NiPd₂PtSi₂Ge₂ in Pm was studied in DFT (PBE) (remark: doubtful: it includes the strain energy of another functional's geometry), where its ΔE_mix vs. Pm PtPd₂NiGe₄ and Pm PtPd₂NiSi₄ equals 8.237 meV per atom.